Q: What does r2SCAN+rVV10 give for a full inhibitor layer of methanesulfonic acid (bound by MeSO3H + OH* → CH3SO3* + H2O) on amorphous SiO2 with a methylated surface, used as a model of SiOCH, having 2.8 Si-CH3 and 1.4 OH per square nanometer (1.45 nm² cell, 0.7 molecules per nm²) (remark: another form might fill its gaps; one patch of a glass that a learned potential made; the slab may have a lower form)?
A: The fractional coverage based on van der Waals radii is 0.16, the D_max of the openings in the layer is 11.2 Å and the mean height of the topmost atoms of the molecules above the surface is 2.0 Å.

Task: estimate the r2SCAN+rVV10 result for an inhibitor layer of (tert-butyl)(dimethylamino)dimethylsilane (bound by SiMe2(tBu)(NMe2) + H* → SiC6H15* + C2H7N) on a-Al2O3 with a surface OH coverage of 7.2 per nm² (1.11 nm² cell, 0.9 molecules per nm²) (remark: one patch of a glass that a learned potential made; the slab has a lower form; this layer may not form).
Answer: fractional coverage based on van der Waals radii 0.37, D_max of the openings in the layer 7.0 Å and mean height of the topmost atoms of the molecules above the surface 4.0 Å